DFT results

In₂PAs (R3m), neutral phosphorus vacancy (V_P), 28-atom supercell under +3% (0001) biaxial strain ({111} of the parent cubic lattice), pure-element chemical potentials
functional: GGA-PBEsol
remark: doubtful: it includes the strain energy of another functional's geometry
formation energy: 2.5 eV

CaCu5-type YCu5 (P6/mmm), neutral Y vacancy, 36-atom cell, Cu-rich
functional: r²SCAN
formation energy: 2.0 eV

stishovite (silicon dioxide), neutral oxygen vacancy (V_O), silicon-rich, 24 atoms/cell
functional: GGA-PBE
remark: doubtful: it includes the strain energy of another functional's geometry
formation energy: 2.3 eV

Hf2CN (C2/m), neutral Hf vacancy (site 1 of 3), 24-atom cell, from the pure elements
functional: r²SCAN
remark: doubtful: it includes the strain energy of another functional's geometry
formation energy: 6.2 eV

molybdenite (molybdenum(IV) sulfide) (P6₃/mmc), neutral sulfur-on-molybdenum antisite (S_Mo), +1% biaxial (0001) strain, 24-atom supercell, S-rich conditions
functional: MACE-MPA-0+D3(BJ) (machine-learned potential)
formation energy: 2.3 eV

BiSbTe₃, neutral tellurium-on-bismuth antisite (Te_Bi) in a sheet, 20-atom cell, chemical potentials of the pure elements
functional: PET-OMat-S (machine-learned potential)
formation energy: 1.1 eV

PtCuAl₄ (R-3m), neutral interstitial carbon (Cᵢ), 24-atom cell, chemical potentials of the pure elements
functional: r2SCAN+SOC
remark: doubtful: it includes the strain energy of another functional's geometry
formation energy: 2.4 eV

ZrSiS (P4/nmm), neutral S-on-Si antisite, 24-atom cell, from the pure elements
functional: r²SCAN
formation energy: 0.3 eV

WCoSi₄ (P4/mmm), neutral tungsten self-interstitial (Wᵢ), 24-atom cell, chemical potentials of the pure elements
functional: GGA-PBEsol
formation energy: 0.8 eV

BiSb₃Se₃Te₃ (Cm), neutral selenium vacancy (V_Se) (next to 6 Sb), 30-atom cell, chemical potentials of the pure elements
functional: r2SCAN+D3(BJ)
formation energy: 2.0 eV

SnGe (P2₁/m), neutral germanium vacancy (V_Ge) (next to 4 Sn), tin-rich, 24 atoms/cell
functional: r²SCAN
remark: doubtful: it includes the strain energy of another functional's geometry
formation energy: 1.9 eV

CaAuAs (P6₃/mmc), neutral gold vacancy (V_Au), 24-atom cell, chemical potentials of the pure elements
functional: MACE-MPA-0 (machine-learned potential)
formation energy: 0.5 eV

Bi₂Sb₂Se₃Te₃ (P-1), neutral tellurium-on-bismuth antisite (Te_Bi), 30-atom cell, chemical potentials of the pure elements
functional: PBE+D3(BJ)
formation energy: 1.3 eV

SrGa₂H₂ (P-3m1), neutral strontium vacancy (V_Sr), 40-atom cell, chemical potentials of the pure elements
functional: LDA
remark: doubtful: it includes the strain energy of another functional's geometry
formation energy: 3.7 eV

Al₂AsSb (R3m), neutral antimony vacancy (V_Sb), 28-atom cell, chemical potentials of the pure elements
functional: GGA-PBEsol
formation energy: 2.9 eV

SiSn (Imm2), neutral Sn vacancy (site 3 of 3), 30-atom cell, Sn-rich
functional: SevenNet-0 (machine-learned potential)
formation energy: 0.3 eV